formula	space group	system	experiment	theory	remark	result
Zn6CuHf2	P-3m1	-	-	r2SCAN+D3(BJ)-ATM+SOC	-	density of states within about 0.2 eV of the Fermi level 0.571 states/eV per atom
YAgIn5	P4/mmm	Cd substituting for Ag, 1 in 4	-	r2SCAN-L	doubtful: it includes the strain energy of another functional's geometry	substitution energy 0.4 eV
NiBa3Sb2O9	P-3m1	neutral Sb vacancy, 30-atom supercell, elemental reference states	-	r²SCAN	doubtful: the run may have ended in a false, metastable or unconverged electronic or spin state	formation energy 9.0 eV
Zn2HgBeS4	R3m	(11-20) surface, 5.6 Å slab	-	r²SCAN	-	surface energy 0.4 J/m²
ilmenite TiNiO3	-	-	a = 5.044, c = 13.819 Å (ilmenite), density 5.097 g/cm³	r²SCAN	-	lattice constant a 5.030 Å; lattice constant c 13.73 Å; density 5.119 g/cm³; mean distance to the nearest neighbour 1.906 Å; mean distance from Ni to its 6 nearest neighbours 2.062 Å
CuMg7Si4	Pm	widely separated impurity pair	-	r2SCAN+D4	-	density of states within about 0.4 eV of the Fermi level 0.249 states/eV per atom
ordered GaP0.2Sb0.8	Imm2	(100) surface, 8.5 Å slab	-	r²SCAN	-	computed band gap 1.0 eV
SnV	I4/mmm	-	-	GGA-PBEsol	-	formation energy -0.1 eV per atom
SnZnCu2S4	P-42c	neutral Zn interstitial, supercell of 32 atoms	-	GW (G0W0@HSE06)	-	computed widest gap near the Fermi level 0.843 eV; computed gap between filled and empty levels 0.843 eV
TiZr4HfN6	P3m1	neutral N vacancy (site 6 of 6), supercell of 36 atoms	-	GGA-PBEsol	-	density of states within about 0.4 eV of the Fermi level 0.348 states/eV per atom
ordered In0.4Al0.6N	C2	Al-site Mg (site 1 of 2), 1 out of 9	-	HSE	-	computed widest gap near the Fermi level 2.107 eV; computed gap between filled and empty levels 0.409 eV; net spin moment of the cell 1 μB; largest spin moment on one atom 0.306 μB
TiNaCs2Cl6	Fm-3m	(110) surface, 14.6 Å slab	-	r²SCAN	-	mean distance to the nearest neighbour 2.687 Å; distance between the film's outermost nuclei 14.40 Å; shortest distance between two atoms 2.337 Å